First-principles data

| crystal | symmetry | case | method | result | measured |
|---|---|---|---|---|---|
| La2O3 | C2/m | under -4.5% of biaxial strain in the (11-20) plane | PBE | computed largest eigenvalue gap in the neighborhood of the Fermi level 3.587 eV; computed E_LUMO − E_HOMO 3.587 eV | unstrained La2O3 (P-3m1): band gap 5.5 eV |
| VCu2LiS4 | P-42m, #111 | - | BLYP | formation energy -0.9 eV per atom | - |